amorphous InGaZnO4 (cooled at 3 K/ps), O atom (bonded to 1 In, 1 Ga and 2 Zn; 2.92 Å from the defect) at interstitial H (charge -1; as a hydroxyl; nearest metals Ga at 2.4 Å, Ga at 2.4 Å, Zn at 2.5 Å, In at 3.1 Å and In at 3.2 Å) / r²SCAN (remark: not checked against measurements; a learned potential made the glass; metals trap two of the electrons, and in HSE06 such forms are almost never as stable as charge +1; includes a lasting rearrangement of the glass; without the cell's charged background, about 0.2 eV higher per unit of positive charge; with the core hole its sign may differ) / O 1s binding energy shift without final-state effects, relative to the O average in the defect-free film: 0.54 eV / defect-induced initial-state shift in the O 1s binding energy of the same atom: 0.30 eV